First-principles data

| compound | symmetry | theory | remark | atomic volume [Å^3/atom] |
|---|---|---|---|---|
| ordered GaSb0.5As0.5 | P-4m2, No. 115 | DFT-LDA | - | 24.8 |
| BiRuLa2O6 | R3 | vdW-DF-C09 | doubtful: it relaxed to a cell whose proportions differ from the given one's by over 8% | 14.4 |